Calculated properties

* rhombohedral Sb₂Te₃, chlorine substituting for tellurium (Cl_Te) (6-fold site), 1 out of 21: rev-vdW-DF2 theoretical electronic gap between occupied and empty levels 0.000 eV
* BiGeSb₃Se₇ in P3m1, neutral selenium-on-antimony antisite defect (Se_Sb) (site 3 of 3), supercell of 36 atoms: r2SCAN (remark: doubtful: the moment doesn't fit the electron count, so bands are partly filled on this k-mesh) theoretical electronic gap between occupied and empty levels 0.000 eV
* AgSrN (silver strontium nitride) in P4₂/mmc, carbon substituting for nitrogen (C_N), 1 out of 8: HSE06 theoretical electronic gap between occupied and empty levels 0.000 eV
* Ba2ZrTiO6 in Fm-3m, N substituting for O, 8.33% N: HSE06 theoretical electronic gap between occupied and empty levels 0.913 eV, net magnetic moment of the simulation cell (spin only) 1 μB, maximum local spin moment 0.549 μB
* Sc₂AlN₃ (scandium aluminum nitride) in Immm, germanium substituting for aluminum (Ge_Al), biaxial ε∥ = -1.5% in (001) ({110} in cubic indices), 1/5 substitution: PBEsol theoretical electronic gap between occupied and empty levels 0.000 eV
* HgTe (mercury telluride) in P3m1, arsenic substituting for tellurium (As_Te), 1 out of 18: r2SCAN theoretical electronic gap between occupied and empty levels 0.000 eV
* ordered Sn₀.₂₅Ge₀.₇₅C in Pm, aluminum substituting for germanium (Al_Ge) (site 1 of 3), 1 out of 12: PBE+D3(BJ) theoretical electronic gap between occupied and empty levels 0.000 eV
* brownmillerite In₂O₅Sr₂, phosphorus substituting for oxygen (P_O) (site 3 of 3), dopant: P, 10%: PBEsol theoretical electronic gap between occupied and empty levels 0.029 eV
* ordered Mg₀.₅Zn₀.₅F₂ in Cmmm, neutral interstitial hydrogen atom (Hᵢ), 24-atom supercell at -2% (001) epitaxial strain, {001} in tetragonal indexing: HSE06@PBE theoretical electronic gap between occupied and empty levels 3.275 eV, net magnetic moment of the simulation cell (spin only) 1 μB, maximum local spin moment 0.240 μB
* hausmannite (Mn₃O₄): PBE (remark: not the ground state) theoretical electronic gap between occupied and empty levels 0.000 eV
* BiSbTe₃ in R3m, neutral bismuth-site vacancy (V_Bi), supercell of 35 atoms: HSEsol (remark: doubtful: the step to a band edge, which was taken from another method's bands, may not hold here) theoretical electronic gap between occupied and empty levels 0.000 eV
* Mg₂BiVO₆ (magnesium bismuth vanadium oxide) in Pnma, neutral vanadium-site vacancy (v_V), supercell of 40 atoms: HSE06 theoretical electronic gap between occupied and empty levels 2.412 eV, net magnetic moment of the simulation cell (spin only) 1 μB, maximum local spin moment 0.493 μB
* Ge₆Si₅Sn in Pm, antimony substituting for germanium (Sb_Ge) (site 1 of 6), 1 out of 12: GFN1-xTB (tight binding) theoretical electronic gap between occupied and empty levels 0.000 eV
* ordered Ga₁.₅Al₁.₅N₂As in P1, silicon substituting for nitrogen (Si_N) (site 3 of 4), 1 out of 8: PBEsol+D3 theoretical electronic gap between occupied and empty levels 0.000 eV
* ordered In₀.₂₅Ga₀.₇₅N in P6₃mc, neutral interstitial nitrogen (Nᵢ), supercell of 48 atoms: HSE06 theoretical electronic gap between occupied and empty levels 1.421 eV, net magnetic moment of the simulation cell (spin only) 1 μB, maximum local spin moment 0.249 μB
* WS₃ (tungsten sulfide) in Pm-3m: LDA+U theoretical electronic gap between occupied and empty levels 0.000 eV
* F₆GeKNa in F-43m, oxygen substituting for fluorine (O_F), dopant: O, 16.7%: HSE06@PBE theoretical electronic gap between occupied and empty levels 3.567 eV, net magnetic moment of the simulation cell (spin only) 1 μB, maximum local spin moment 0.524 μB
* Bi₃SeTe₂ in P3m1, neutral bismuth-site vacancy (V_Bi) (site 3 of 6), supercell of 36 atoms: PBE+D4 theoretical electronic gap between occupied and empty levels 0.000 eV
* ordered W₀.₅Mo₀.₅Se₁.₇₅Te₀.₂₅ in P3m1, neutral tungsten-site vacancy (V_W) (site 2 of 2), supercell of 36 atoms: GFN1-xTB (tight binding) theoretical electronic gap between occupied and empty levels 0.000 eV
* AlAsGa₂Sb₂ in P2₁, indium substituting for gallium (In_Ga) (next to 4 Sb), 1 out of 8: WC theoretical electronic gap between occupied and empty levels 0.000 eV
* GeN₂Zn in R3m: PBE theoretical electronic gap between occupied and empty levels 0.000 eV
* TlBiSe₂ (thallium bismuth selenide) in R-3m, neutral bismuth-on-thallium antisite defect (Bi_Tl), supercell of 28 atoms: PBE theoretical electronic gap between occupied and empty levels 0.000 eV
* B₂NP in P3m1, germanium substituting for phosphorus (Ge_P), dopant: Ge, 25%: LDA theoretical electronic gap between occupied and empty levels 0.000 eV
* ordered GaSe₀.₇₅S₀.₂₅ in P3m1, iodine substituting for selenium (I_Se) (site 1 of 3), dopant: I, 16.7%: PBE+D3(BJ) theoretical electronic gap between occupied and empty levels 0.000 eV